r2SCAN predicts that CsWReSiN6(100) (space group I4_1/a) has a surface energy σ of 0.9 J/m².
HSE06+D3 gives Al2SiTe (space group I-42d) a calculated band gap of 1.5 eV.
r2SCAN gives Lu3ZrN4 (space group P6_3/mmc) a mass density of 10.80 g/cm³, an energy relative to competing phases of 49 meV/atom, an energy of cohesion of 6.74 eV per atom and a DOS at the Fermi level of 0.08 per eV per atom.
r2SCAN gives RbGaS2 (space group C2/c) a net magnetization of 0.0 Bohr magnetons per atom.
Boltzmann equation in r2SCAN+rVV10, with Si's mass set to 118.7 predicts that Nb2SiTe4 (space group P2_1/c) (temperature: 300, mass of: Si, mass: 118.7) has an average lattice thermal conductivity at 300 K (BTE, r2SCAN) with the atomic mass of one element changed of 9.88 W m⁻¹ K⁻¹, a lattice thermal conductivity along the most conductive direction at 300 K (BTE, r2SCAN, atomic mass of one element changed) of 14.94 W m⁻¹ K⁻¹, a smallest principal component of the lattice thermal conductivity tensor at 300 K from the Boltzmann transport equation with r²SCAN and a modified mass for one element of 1.55 W m⁻¹ K⁻¹, a r2SCAN-BTE phonon thermal conductivity anisotropy factor (highest/lowest direction) at 300 K after changing the atomic mass of one element of 9.61, an orientationally averaged lattice thermal conductivity κl at 300 K with monoisotopic elements and mass substitution on one species (Peierls–Boltzmann equation, r2SCAN) of 10.05 W m⁻¹ K⁻¹ and an average phonon linewidth-to-frequency ratio at 300 K from the r2SCAN Boltzmann transport equation with the mass of one element modified of 0.85 %.
r2SCANh predicts that Cs2LiTaO4 (space group Fddd) has a calculated minimum direct energy gap of 5.64 eV, a mass density of 4.98 g/cm³ and an energy relative to competing phases of 108 meV/atom.
r2SCAN gives La4LuBiV6O24 (space group F222) an incompressibility of 121 GPa.
r2SCANh predicts that CaO2 (calcium peroxide) (space group I4/mmm) has a net magnetization of 0.0 Bohr magnetons per atom.
r2SCAN+U gives ordered W0.5Mo0.5O3 (space group P-1) a cell volume per atom of 13 Å³ per atom.
r2SCAN predicts that LuCuO2 (space group P6_3/mmc) has an incompressibility of 136 GPa.
r2SCAN+rVV10 gives Li3Zr2TiRh3Sn2Ge (space group I-4m2) a shear modulus G of 75 GPa and an E of 191 GPa.
HSE06 gives PdGeS (space group P2_13) a calculated minimum direct energy gap of 1.09 eV.
r2SCAN+rVV10 predicts that the (10-11) surface of CsLaTe2 (space group R-3m) has a surface energy σ of 0.5 J/m².
r2SCAN+rVV10 predicts that ZrIrBi (space group F-43m) has a calculated minimum direct energy gap of 0.63 eV.
r2SCAN gives Na3BeF5 (space group I4/mcm) an ε∞ of 1.85, a wavenumber of the softest optical phonon of 22 1/cm and a wavenumber of the highest vibrational mode at the Brillouin zone center with TO–LO splitting of 963 1/cm.
HSE06 predicts that LiCuGe2Te3 (space group Cm) has a cell volume per atom of 25 Å³ per atom.